Computed values

Formula  Space group  Case  Method  Remark  Result
amorphous In-Ga-O with In:Ga = 1:2  -  O atom (neighbours Ga at 1.87 Å (which has 4 O), Ga at 1.88 Å (3 O), Ga at 2.05 Å (5 O); 3.03 Å from the defect) at an O vacancy (charge +1; the missing O was bonded to 2 Ga; nearest metals Ga at 1.7 Å, Ga at 1.9 Å, Ga at 2.6 Å, In at 3.3 Å and In at 3.6 Å)  r2SCAN  not checked against measurements; a learned potential made the glass; this form is never the stable one in HSE06  Fermi contact coupling A<sub>iso</sub> of ¹⁷O -32.1 MHz; principal ¹⁷O hyperfine coupling constant of smallest magnitude -16.3 MHz; intermediate-magnitude ¹⁷O A-tensor principal component -16.8 MHz; ¹⁷O hyperfine tensor eigenvalue of greatest magnitude -63.1 MHz
elemental silicon  -  Ag<sub>Si</sub> center, in its lowest form at each charge  HSE06  the spin is unsure; it may have changed its form  (+1/0) charge transition level above the VBM at +1% strain under uniaxial stress along [110], most favorable defect orientation 0.231 eV
gas-phase dissociative electron attachment e⁻ + SiHMe3 → SiMe3⁻ + H  -  -  ωB97M-V//ωB97X-D3(BJ)  not checked against measurements  E<sub>th</sub> (thermochemical, 0 K) 3.13 eV
carbon  Fd-3m  Al<sub>i</sub> center, charge +2, 1 unpaired electron, no free-carrier scattering, 1e20 defects/cm³  r2SCAN + T-matrix and Boltzmann transport  this method missed its lab check on dopants that give free carriers; leaves out scattering by the defect's spin or reorientation  drop in κ<sub>lat</sub> at T = 300 K 76 %; increase in thermal resistivity at 300 K 1.4 m K/kW
gas-phase reaction Al(CH3O)I2 → AlI2 + CH3O  -  -  a collision-limit estimate on ωB97M-V//PBE0-D3(BJ) with Lindemann falloff  not checked against measurements  common logarithm of an upper bound to k in s⁻¹ at 300 °C, N<sub>2</sub> bath gas at 100 Pa -22.9
bare ruthenium(0001)  -  reaction [C6H17N2Si]* + RuCp2 → C5H5* + [C6H17N2Si]Ru(C5H5)* (RuCp2 = bis(cyclopentadienyl)ruthenium) at a full inhibitor layer of bis(dimethylamino)dimethylsilane (bound by SiMe2(NMe2)2 → SiC6H17N2* + ½ H2; 1.9 per nm²), less one molecule per cell,, 1.57 nm² cell  optB88-vdW//r2SCAN+rVV10  not checked against measurements  reaction energy with the products still adsorbed, referenced to the separated reactants 0.30 eV
Mn at the coincidence boundary between Mo (001) and TiN (001)  -  one solute atom per 0.79 nm², matched at 8:9 surface cells, rotated by 45°, TiN strained by -0.7% and -0.7%  PBEsol  the same calculation in r2SCAN missed its lab check; an idealized interface, with no sites tried inside the TiN  Rice-Wang strengthening energy per solute atom (positive = strengthening, negative = embrittling), solute remaining on the Mo surface 0.72 eV
bare CoSi2(111), ending in a Si-Co-Si trilayer  -  O atom (bonded to C, and to Si of the surface; accepting an H bond from O) of intact adsorbed hexafluoroacetylacetone (enol), coverage 0.91 per nm²  r2SCAN+rVV10  -  O–C bond length 1.41 Å; O–Si(surf) bond length 1.71 Å; d(H···A) of the H-bond accepted from O 1.90 Å; z coordinate relative to the highest non-hydrogen atom of the slab without adsorbate 1.7 Å
amorphous SiO2 with 4.1 OH per nm²  -  reaction O-H* + MoF6 → O-MoF5* + HF at a full inhibitor layer of acetic acid (bound by AcOH + OH* → C2H3O2* + H2O; 3.4 per nm²), less one molecule per cell,, 1.45 nm² cell, gas at 10 Pa  transition-state theory on HSE06-D3(BJ)//r2SCAN+rVV10  not checked against measurements; one patch of a glass that a learned potential made; the slab has a lower form; with estimated vibrations  log10 of the site-normalised net rate (s⁻¹) at 250 °C, parallel reactions not considered -5.5; log10 of the site-normalised net rate (s⁻¹) at 400 °C, parallel reactions not considered -4.2; log10 of the site-normalised net rate (s⁻¹) at 550 °C, parallel reactions not considered -3.4
In<sub>2</sub>O<sub>3</sub> (amorphous)  -  O atom (bonded to 3 In at 2.02 to 2.19 Å), defect-free, quenched sample 3  r2SCAN  such values missed their lab check; a learned potential made the glass  ¹⁷O C_Q 5.12 MHz; electric-field-gradient (EFG) asymmetry η 0.52
aqueous hydrolysis step [GeF<sub>2</sub>(OH)<sub>3</sub>]⁻ + H<sub>2</sub>O → [GeF<sub>2</sub>(OH)<sub>4</sub>]²⁻ + H⁺  -  -  ωB97M-V/SMD//B3LYP-D4 with 12 explicit outer waters plus a DLPNO-CCSD(T) correction found without them  the same calculation in ωB97M-V/SMD missed its lab check; the method's mean absolute error on like measurements is 1.9 log units  dissociation constant (pKa, 25 °C) 13.5
amorphous 2:1:1 indium-gallium-zinc oxide  -  O atom (bonded to 3 In at 2.04 to 2.10 Å), defect-free, quenched sample 4  LAK on r2SCAN geometries  such values missed their lab check; a learned potential made the glass  ¹⁷O C_Q 3.95 MHz
gaseous Mo(cod)(CO)3  -  name: tricarbonyl(1,5-cyclooctadiene)molybdenum  ωB97M-V//ωB97X-D3(BJ)  -  Mo 4d contribution to the hole orbital after ionisation without geometry relaxation 67 %; O 2p contribution to the hole orbital after ionisation without geometry relaxation 16 %; C 2p contribution to the hole orbital after ionisation without geometry relaxation 14 %; root-mean-square orbital radius r<sub>rms</sub> of the electron removed by vertical ionization 1.8 Å
Y adatom on Al/Y-terminated D019 Al3Y(0001)  -  ideal cut  RPBE  the same calculation in r2SCAN missed its lab check on pure metals' adatoms; this ideal face wouldn't be stable in equilibrium  energy barrier to migration 1.77 eV; activation energy Q for diffusion, formation plus migration, at exact stoichiometry and 300 °C 2.13 eV; migration barrier counted from the lowest metastable state on its path 0.86 eV
amorphous 10:1:1 indium-gallium-zinc oxide  -  Zn atom (bonded to 4 O; 3.19 Å from the defect) at interstitial H (charge -1; as H on metal; nearest metals Zn at 1.8 Å, In at 2.0 Å, In at 2.1 Å, Zn at 3.2 Å and In at 3.3 Å)  r2SCAN  such values missed their lab check; a learned potential made the glass; usually not the lowest form at this charge  C_Q(⁶⁷Zn) -6.5 MHz; electric-field-gradient (EFG) asymmetry η 0.86
amorphous HfO<sub>2</sub> with 6.7 OH/nm²  -  reaction O-H* + Hf(NMe2)4 → O-Hf(NMe2)3* + HNMe2 (Hf(NMe2)4 = tetrakis(dimethylamido)hafnium) at a full inhibitor layer of (dimethylamino)trimethylsilane (bound by SiMe3(NMe2) + H* → SiC3H9* + C2H7N; 2.5 per nm²), less one molecule per cell,, 1.19 nm² cell, gas at 10 Pa  transition-state theory on rev-vdW-DF2//r2SCAN+rVV10  not checked against measurements; from a constrained structure, not a true saddle; one patch of a glass that a learned potential made; with estimated vibrations  Arrhenius activation energy of the surface reaction starting from the adsorbed state at 250 °C 0.28 eV; log10 of the forward rate constant from the adsorbed state (s⁻¹) at 250 °C 7.2; log k<sub>b</sub> (base 10, backward reaction, s⁻¹) at 250 °C 12.7; log10 of the reaction probability per surface collision at 250 °C -4.3
AlBr adsorbate on the Al/Sc-terminated Al<sub>3</sub>Sc(111) facet  -  -  r2SCAN+rVV10//rev-vdW-DF2  the same calculation in rev-vdW-DF2 missed its lab check  adsorbate binding energy (negative = attractive) -2.55 eV; formation energy referenced to solid Al and gas-phase HBr and H<sub>2</sub> -1.81 eV
hydroxylated monoclinic ZrO2(-111), with 4.5 bridging OH per nm²  -  F atom (in C5HF6O2; bonded to C; one of 6 alike) of reacted hexafluoroacetylacetone (enol) (split into C5HF6O2 (on Zr) and H (on O)), coverage 0.75 per nm²  r2SCAN ΔSCF on r2SCAN+rVV10 geometries  not checked against measurements; other products may be lower  F 1s CLS w.r.t. the C-bound F site of gas-phase H(hfac) (heavy-neighbour distance 1.34 Å) -1.14 eV; initial-state part of the F 1s shift (relative to F bonded to C in gaseous Hhfac, 1.34 Å from its heavy neighbour) -0.06 eV; final-state (screening) part of the F 1s shift (relative to F bonded to C in gaseous Hhfac, 1.34 Å from its heavy neighbour) -1.08 eV
magnesia  -  Ca<sub>Mg</sub> center  r2SCAN  -  net atomic charge of Ca from Bader analysis, defect charge state 0 1.47 e
native copper oxide modeled as Cu<sub>2</sub>O(100) with 5.6 bridging OH nm⁻²  -  reaction [C2H5O]* + MoCl5 → Cl* + [C2H5O]MoCl4 at a full inhibitor layer of ethanol (bound by EtOH + OH* → C2H5O* + H2O; 5.6 per nm²), 1.43 nm² cell  optB88-vdW//r2SCAN+rVV10  not checked against measurements; from a constrained structure, not a true saddle; the adsorbed precursor is ionized, so this holds only at about one per cell  ΔE‡ (from the adsorbed state) 1.12 eV
amorphous 1:2:1 indium-gallium-zinc oxide  -  O atom (bonded to 1 In and 3 Ga; 3.91 Å from the defect) at an O vacancy holding two H (charge 0; as two H on metals; the missing O was bonded to 1 In, 2 Ga and 1 Zn; nearest metals Zn at 1.9 Å, Ga at 2.0 Å, In at 2.2 Å, Ga at 3.0 Å and Ga at 3.2 Å)  r2SCAN  such values missed their lab check; a learned potential made the glass; includes a lasting rearrangement of the glass  ¹⁷O C_Q 4.33 MHz; electric-field-gradient (EFG) asymmetry η 0.09
tantalum monocarbide  Fm-3m  Al diffusion by exchange with a vacancy, on Ta's site, paired with a vacancy of Ta  PBEsol on r2SCAN geometries  the same calculation in r2SCAN missed its lab check  diffusion activation energy at constant vacancy concentration 5.34 eV
bare W(110)  -  reaction HfCp(NMe2)3 → Hf(C5H5)(NMe2)2* + NMe2* (HfCp(NMe2)3 = (cyclopentadienyl)tris(dimethylamido)hafnium) at a full inhibitor layer of acetic acid (bound by AcOH → C2H3O2* + ½ H2; 7.4 per nm²), less one molecule per cell,, 1.48 nm² cell  r2SCAN+rVV10  not checked against measurements; from a constrained structure, not a true saddle; the inhibitors move aside, over an unknown barrier  transition-state energy relative to the separated reactants 4.47 eV; ΔE‡ (from the adsorbed state) 4.98 eV; increase in TS energy caused by the inhibitor, relative to the uninhibited surface, each at its best site 7.44 eV
amorphous 1:1:2 indium-gallium-zinc oxide  -  O atom (neighbours Zn at 2.02 Å (which has 4 O), In at 2.15 Å (5 O), In at 2.15 Å (6 O), In at 2.17 Å (5 O)), defect-free, quenched sample 2, 1 eV broadening, energy scale calibrated to ZnO's measured peak  r2SCAN with half a core hole  not checked against measurements; a learned potential made the glass  O K-edge XAS peak cross-section (1st of 4 peaks) 0.91 Mb; O K-edge XANES peak height (absolute cross section, 2nd of 4 peaks) 0.93 Mb; oxygen K-edge X-ray absorption cross section at peak 3 of 4 1.08 Mb; σ<sub>peak</sub> (O K-edge, peak 4 of 4) 0.38 Mb
Al cluster with 2 atoms on Cu(100)  -  lowest form found, unreacted with the surface  r2SCAN+rVV10  this method missed its lab check  −E<sub>form</sub> per atom of the adsorbed cluster, relative to isolated adatoms (positive = stable) 0.07 eV; binding energy of one atom to the rest of the adsorbed cluster, relative to an isolated adatom (positive if bound) 0.15 eV; energy per atom relative to the bulk metal -0.12 eV; E<sub>b</sub>/n relative to isolated gas-phase atoms (positive = bound) 3.86 eV
reaction Cu(acac)2* → Cu(acac)* + acac* on Al-terminated θ-CuAl2(001) precovered with 5.5 C2H5 per nm²  -  1.83 nm² cell, acac: acetylacetonate  harmonic transition-state theory on RPBE//rev-vdW-DF2  the surface itself rearranges; the layer rearranges into a higher form than its reference, and a lower one may exist; getting through the layer probably has a higher barrier; may be too fast, as any rise to the separated fragments isn't counted  log10 of the probability of reaction per impinging gas molecule at 300 °C, provided the layer does not block it -38.9
gaseous WOI⁻  -  triplet, anion of: iodooxotungsten  ωB97X-D3(BJ)  a ground state's spin is unsure  harmonic wavenumber of normal mode 1 of 3 in order of increasing frequency 62 cm⁻¹; harmonic wavenumber of normal mode 2 of 3 in order of increasing frequency 170 cm⁻¹; harmonic wavenumber of normal mode 3 of 3 in order of increasing frequency 997 cm⁻¹
*NH<sub>2</sub>NH → *NH<sub>2</sub>N + *H over Rh(211)  -  -  rev-vdW-DF2  this method missed its lab check  reaction barrier measured from the adsorbed reactant 1.16 eV
AlPdCa  Pbcm  r2SCAN structure, axes c < a < b  LAK + Boltzmann transport with a constant mean free path  the same calculation in r2SCAN missed its lab check; so anisotropic that a polycrystal's value can lie far from the mean  weak-field ordinary Hall coefficient at 295 K with the magnetic field along the a axis 0.514 ×10⁻¹⁰ m³/C; ordinary Hall effect (OHE) coefficient in a weak b-axis magnetic field at 295 K (negative for electrons) -8.52 ×10⁻¹⁰ m³/C; low-field ordinary R<sub>H</sub> (295 K, H ∥ c) -9.52 ×10⁻¹⁰ m³/C; direction-averaged ordinary low-field Hall coefficient R<sub>H</sub> at 295 K (negative for electrons) -5.84 ×10⁻¹⁰ m³/C
SiH2(NHtBu)2 adsorbed on hydroxylated bixbyite Y2O3(111), with 3.1 bridging OH per nm²  -  coverage 0.52 per nm², intact  r2SCAN+rVV10  -  Bader net charge on the adsorbed molecule or its fragments 0.01 e; vacuum level shift upon adsorption 0.16 eV
gas-phase dissociation Hmmp⁺ → mmp + H⁺  -  parent molecule: 1-methoxy-2-methyl-2-propanol, mmp: 1-methoxy-2-methyl-2-propoxyl radical  ωB97M-V//ωB97X-D3(BJ)  not checked against measurements  dissociation energy at 0 K 9.22 eV
fivefold-coordinated site on GaF<sub>3</sub>(01-12)  -  ligand transfer F* + Al(CH3)3 → CH3* + AlF(CH3)2, which hands CH3 to a top Ga atom (originally bonded to 5 F), 2.01 nm² cell  rev-vdW-DF2//r2SCAN+rVV10  r2SCAN+rVV10 missed its lab check on barriers; no saddle was found; the barrier from the intact adsorbed state is unknown  highest overall barrier between any state and a later state, with the desorption step counted 1.61 eV